RhNiCuSn [F-43m] by r2SCAN => volume 14 Å³/atom